cubic titanium orthosilicate (TiSiO4) (F-43m, cubic) by r2SCAN meta-GGA => effective mass of electrons 4.06 m_e
BaPbSn2O6 (Pm) by DFT (PBE) => effective mass of electrons 0.21 m_e
monoclinic ZrTi3O8 (Cm, monoclinic), biaxially strained by -3% in the (100) plane by revPBE => effective mass of electrons 1.71 m_e
monoclinic Sc4AsN3 (Cm, monoclinic) by DFT (PBEsol) => effective mass of electrons 0.83 m_e
orthorhombic CoNiF4 (Cmmm, orthorhombic) by DFT (PBE) (remark: doubtful) => effective mass of electrons 9.25 m_e
rhombohedral CdZn3SSe3 (R3m, rhombohedral), +2% strain along [1-100], no Poisson relaxation by r2SCAN meta-GGA => effective mass of electrons 0.13 m_e
tin disulfide (SnS2), two-dimensional crystal by r2SCAN meta-GGA => effective mass of electrons 0.40 m_e
ScSi2NbO8 (I-4m2), -1.2% biaxial strain in the (110) plane by DFT (PBEsol) => effective mass of electrons 1.72 m_e
tetragonal Cs2TaNbO6 (P4/mmm, tetragonal) by DFT-LDA => effective mass of electrons 0.40 m_e
Sc3GaAl2N6 (Cm), +3.38% shear strain between [100] and [001] by DFT (PBEsol) => effective mass of electrons 1.05 m_e
NaNbO3 (Pm-3m) by WC (remark: doubtful) => effective mass of electrons 0.38 m_e
sulvanite Cu3NbS4 (P-43m) by AM05+U => effective mass of electrons 1.16 m_e
Ga3As2N, two-dimensional crystal by r2SCAN meta-GGA => effective mass of electrons 0.10 m_e
PbBiFeTiO6 (Imm2) by DFT (PBEsol) => effective mass of electrons 1.44 m_e
tetragonal yttrium tantalate (YTaO4) (P-4m2, tetragonal) by DFT (PBE) (remark: doubtful) => effective mass of electrons 0.70 m_e
rhombohedral CdHgZn3S5 (R3m, rhombohedral), biaxially strained by +1.6% in the (0001) plane by WC => effective mass of electrons 0.12 m_e
orthorhombic NaZnHBr2 (Pmmm, orthorhombic), at p = 5 GPa by DFT (PBEsol) => effective mass of electrons 0.66 m_e
ferruccite (sodium tetrafluoroborate) (Cmcm, orthorhombic) by RPBE => effective mass of electrons 0.65 m_e
orthorhombic WMoSTe3 (Imm2, orthorhombic) by DFT-LDA => effective mass of electrons 0.53 m_e
defect chalcopyrite zinc aluminum selenide, uniaxially strained by -1% along [001] by DFT (PBE) => effective mass of electrons 0.18 m_e
α-quartz SiO2 (P3221), -0.5% biaxial strain in the (0001) plane by r2SCAN meta-GGA (remark: doubtful: the differences between the cells may be largely numerical noise or rounding) => effective mass of electrons 0.49 m_e; vs measured: SiO2 (amorphous): electron mass 0.5 m_e (film, tunnelling effective mass, thermally grown thin oxide, Fowler-Nordheim tunnelling)
RbLaHf2S6 (P4/mmm) by SCAN => effective mass of electrons 0.28 m_e
Cs2Sn2Cl3Br3 (P4mm), +1.6% biaxial strain in the (110) plane, other dimensions held by DFT (PBEsol) => effective mass of electrons 0.36 m_e
La2PbS4 (I-42d) by DFT (PBE) => effective mass of electrons 0.57 m_e
tetragonal MgGeO2 (P4mm, tetragonal) by GLLB-SC => effective mass of electrons 0.55 m_e
3C-SiC (F-43m), +1.5% biaxial strain in the (111) plane by GLLB-SC => effective mass of electrons 0.31 m_e; vs measured: unstrained SiC (zincblende, F-43m): electron mass 0.31 m_e
tetragonal GeSiC2 (P-4m2, tetragonal), biaxially strained by -2.25% in the (001) plane by GLLB-SC => effective mass of electrons 0.31 m_e
monoclinic WMo3S6Se2 (Cm, monoclinic), at p = 6 GPa by r2SCAN+rVV10 (remark: doubtful) => effective mass of electrons 0.49 m_e
cubic BaSrHfPbO6 (F-43m, cubic) by DFT (PBE) => effective mass of electrons 0.30 m_e
trigonal MgGe3Zn2O6 (P3m1, trigonal) by DFT (PBE) => effective mass of electrons 0.44 m_e
orthorhombic Ca2BiNbO6 (Pmm2, orthorhombic) by DFT-LDA (remark: doubtful) => effective mass of electrons 2.32 m_e
trigonal Ga2SeS (P3m1, trigonal) by optB88-vdW => effective mass of electrons 0.15 m_e